PET-OMAD-S (machine-learned potential) gives In₂BSb₃ [I4̄m2] a heat of formation of 0.3 eV atom⁻¹.
DFT (LDA) predicts that LiBiO₃ [R3̄] (remark: doubtful) has a hole effective mass (harmonic mean over directions) of 3.804 m_0.
DFT-PBE predicts that Fe₂TlSb₂ [I4cm] has a net magnetic moment μ of 0.8 μ_B/atom.
DFT-PBEsol predicts that Mg₂Zn₅O₇ [R3m] has a calculated E_g^dir of 0.931 eV.
DFT (LDA) gives an ultrathin sheet of CaSnF₂I₂ (remark: doubtful) an electron affinity χ of 3.8 eV.
PBE+U predicts that HfWO₄ [Cmmm] has an electronic DOS in a window of about ±0.2 eV centered on the Fermi energy of 0.703 states/eV per atom.
DFT-PBEsol gives ScIn₂GaO₆ [R3] (under biaxial strain of -1.5% in the (101̄0) plane) an atomic volume of 12 Å³/atom.
PBEsol+D3 predicts that ordered Cd₀.₅Hg₀.₅S₀.₅Se₀.₅ [P3m1] (uniaxial [0001] strain of -0.8%) (remark: without LO-TO splitting) has a highest optical phonon frequency at Γ of 284 1/cm.
revPBE predicts that TiWTe₈ [P422] (remark: doubtful: it includes the strain energy of another functional's geometry) has a heat of formation of -0.1 eV atom⁻¹.
PET-MAD-S 1.6 (machine-learned potential) gives wurtzite AlP [P63mc] an atomic volume of 21 Å³/atom.
DFT-PBEsol gives ordered PbHf₀.₅Ti₀.₅O₃ [R3m] an effective mass of electrons of 1.17 m_0.
DFT-PBEsol predicts that an ultrathin sheet of TiSSe (remark: doubtful) has an ionisation energy of 6.1 eV.